Computed values

MGGAC gives the (001) surface of ZrIr2 (I41/amd) (18.5 Å film) a N(E) within ~0.2 eV of E$_{F}$ of 0.658 states/eV per atom.

PBEsol gives a (1 0 0)-oriented Zr$_{6}$MoRh surface (I4/mmm, No. 139) (9.3 Å thick) a N(E) within ~0.2 eV of E$_{F}$ of 1.144 states/eV per atom.